DFT results

The (100) face of tetragonal BaAu2Ga2 (space group I4/mmm, #139) (9.1 Å film) was studied in MGGAC, where its work function equals 3.64 eV.
The (11-20) surface of NiAs-type MgTe (space group P63/mmc) (10.5 Å film) was studied in revTPSS, where its conduction band minimum below the vacuum level equals 4.09 eV.
Within PET-OMat-S (machine-learned potential), SrPtAlGaSi (space group C2) is found to have a cell volume per atom of 20.1 A^3/atom.
S incorporated on the N sublattice in trigonal Sc3SnCN (space group P-3m1, #164) (1 in 6) was studied in DFT-PBEsol, where its energy of substitution equals 0.65 eV.
monoclinic Ni3Cu7 (space group C2/m, #12) was studied in MEAM (force field), where its cell volume per atom equals 11.5 A^3/atom.
The (11-20) face of trigonal MgCuAs (space group P3m1, #156) (8.2 Å film) was studied in AM05, where its conduction band minimum below the vacuum level equals 4.00 eV.
Within HSE12, Tc incorporated on the Os sublattice in monoclinic OsHCl6 (space group C2/m, #12) (1 in 4) (remark: doubtful) is found to have a calculated width of the largest electronic gap close to E_F of 1.310 eV.
Within r2SCAN+rVV10, trigonal NbWTe4 (space group P-3m1, #164) is found to have an electronic DOS in a window of about ±0.4 eV centered on the Fermi energy of 0.442 states/eV per atom.